First-principles data

r²SCAN gives SrPdIn2Ga2 in Cmc21 a mean Ga NN distance of 2.799 Å.
r²SCAN predicts that Rb<sub>2</sub>Ga<sub>2</sub>As<sub>2</sub>O in C2/m, no. 12 has a mean Ga NN distance of 1.885 Å.
GGA-PBEsol gives Ga4BNP4 in Cm a mean Ga NN distance of 2.174 Å.
r²SCAN predicts that Y<sub>5</sub>Ga<sub>2</sub>Ge<sub>2</sub> in Cm, no. 8 has a mean Ga NN distance of 2.610 Å and a mean Ge NN distance of 2.610 Å.
r²SCAN gives In<sub>3</sub>Ga<sub>3</sub>NP<sub>4</sub>As in P1, no. 1 a mean Ga NN distance of 2.212 Å.
r²SCAN gives Al<sub>2</sub>Ga<sub>2</sub>NPAs<sub>2</sub> in C2, no. 5 a mean Ga NN distance of 2.056 Å and a mean Al NN distance of 1.924 Å.
r²SCAN gives SrPdInGa3 in Cmcm a mean Ga NN distance of 2.709 Å.